Calculated properties

At the HSE06 hybrid DFT level, manganese arsenide (Mn2As) in P4/nmm, No. 129 shows a minimum optical phonon frequency ω_min at the Γ point (imaginary modes negative) of 86.57 cm^-1.
According to HSE06 hybrid DFT, B2Al2PSb2As in C2, No. 5 has a minimum optical phonon frequency ω_min at the Γ point (imaginary modes negative) of 105.1 cm^-1.
At the r2SCAN meta-GGA level, intermetallic BaCdIn3 in I-4m2, No. 119 (uniaxially strained by +2% along [100], zero transverse strain) shows a minimum optical phonon frequency ω_min at the Γ point (imaginary modes negative) of 27.83 cm^-1.
At the MACE-MPA-0 (machine-learned potential) level, scandium zirconium silicide (ScZrSi4) in F-43m, No. 216 shows a bulk modulus K of 108 GPa.
At the PET-OMat-S (machine-learned potential) level, IrGaS in Pmn21 (remark: without LO-TO splitting) shows a maximum zone-center phonon frequency (no LO-TO splitting) of 417 cm^-1.
At the DD-RSH-CAM level, barium strontium sulfide (BaSr2S3) in Immm, No. 71 shows a theoretical E_gap of 3.36 eV.
According to optB86b-vdW, Sc2SbBi in P63/mmc has a theoretical E_gap of 0.00 eV.
At the DFT-LDA level, wolframite-type GaTaO4 in P2/c shows a direction-averaged optical dielectric constant of 5.074 and a polarization-averaged long-wavelength refractive index of 2.253.
According to r2SCAN meta-GGA, B5AlN4As2 in P3m1, No. 156 has a volume of 9.2 Å3/atom.
According to DFT (PBEsol), TiRhCo4 in F-43m (remark: without LO-TO splitting) has a maximum zone-center phonon frequency (no LO-TO splitting) of 400 cm^-1.
At the r2SCAN+SOC level, zirconium scandium arsenide (ZrSc7As4) in I-42m, No. 121 shows a formation energy per atom of -1.11 eV per atom.
According to HSE06 hybrid DFT, intermetallic PdNiSn in P42/mmc, No. 131 (remark: without LO-TO splitting) has a maximum zone-center phonon frequency (no LO-TO splitting) of 279 cm^-1.